compound	functional	remark	result
substitutional CH at the Se site in a freestanding InSe monolayer	HSE06 hybrid DFT	-	preferred charge state when the Fermi level lies at the middle of the band gap -1 e; q_max (stable charge states) 1 e; q_min (stable charge states) -1 e
Ba_Mo in free-standing monolayer 2H-MoS2	dielectric-dependent range-separated hybrid r2SCAN	a further charge may be stable	preferred charge state when the Fermi level lies at the middle of the band gap 0.00 e; q_max (stable charge states) 1 e; q_min (stable charge states) -2 e
Ga on W's site in free-standing monolayer 2H-WSe2	dielectric-dependent range-separated hybrid r2SCAN	-	preferred charge state when the Fermi level lies at the middle of the band gap 0.00 e; q_max (stable charge states) 1 e; q_min (stable charge states) -2 e
Ru_Mo in free-standing monolayer 2H-MoSe2	r2SCAN+rVV10	-	preferred charge state when the Fermi level lies at the middle of the band gap 0.00 e
In on Sn's site in free-standing monolayer 1T-SnS2	r2SCAN+rVV10	-	preferred charge state when the Fermi level lies at the middle of the band gap -1 e
Ni_S in free-standing monolayer 2H-WS2	dielectric-dependent range-separated hybrid r2SCAN	-	preferred charge state when the Fermi level lies at the middle of the band gap 0.00 e; q_max (stable charge states) 1 e; q_min (stable charge states) -1 e
adatom of Ti on free-standing puckered monolayer GeS	rev-vdW-DF2	-	preferred charge state when the Fermi level lies at the middle of the band gap 0.00 e
H_Te in free-standing monolayer 2H-MoTe2	rev-vdW-DF2	-	preferred charge state when the Fermi level lies at the middle of the band gap 0.00 e
O2 on N's site in free-standing monolayer h-BN	r2SCAN+rVV10	-	preferred charge state when the Fermi level lies at the middle of the band gap -1 e
an adatom of Ga on free-standing monolayer GaTe	r2SCAN+rVV10	-	preferred charge state when the Fermi level lies at the middle of the band gap 1 e
Mn-for-Zr substitution in a freestanding 1T-phase ZrSe2 monolayer	rev-vdW-DF2	-	preferred charge state when the Fermi level lies at the middle of the band gap 0.00 e
Cr-for-Hf substitution in a freestanding 1T-phase HfS2 monolayer	rev-vdW-DF2	-	preferred charge state when the Fermi level lies at the middle of the band gap -1 e
Rh_Pd in free-standing monolayer penta-PdSe2	r2SCAN+rVV10	-	preferred charge state when the Fermi level lies at the middle of the band gap 0.00 e
N-for-Se substitution in a freestanding 1T-phase PtSe2 monolayer	r2SCAN+rVV10	-	preferred charge state when the Fermi level lies at the middle of the band gap 0.00 e
Cr-for-Zr substitution in a freestanding 1T-phase ZrS2 monolayer	HSE06 hybrid DFT	-	preferred charge state when the Fermi level lies at the middle of the band gap -1 e; q_max (stable charge states) 1 e; q_min (stable charge states) -1 e
S-site Cl in free-standing GaS single layer	r2SCAN+rVV10	-	preferred charge state when the Fermi level lies at the middle of the band gap 1 e